Simulation summary

| Compound | System | Method | Remark | Ga 2p chemical shift in binding energy, referenced to the average of all Ga sites in the defect-free film [eV] |
|---|---|---|---|---|
| InGaZnO4 (amorphous, low density, 5.24 g/cm³) | Ga atom (neighbours O at 1.83, 1.86 and 1.96 Å; H at 1.55 Å; nearest metal Ga at 3.06 Å; 1.55 Å from the defect) at an O vacancy holding one H (charge -1; as H on metal; the missing O was bonded to 2 Ga and 1 Zn; nearest metals Ga at 2.0 Å, Ga at 2.2 Å, In at 2.6 Å, Zn at 2.6 Å and Ga at 3.3 Å) | r2SCAN ΔSCF | not checked against measurements; a learned potential made the glass; it may ionize in a larger cell; metals trap two of the electrons, and in HSE06 such forms are almost never as stable as charge +1; without the cell's charged background, about 0.2 eV higher per unit of positive charge | -0.36 |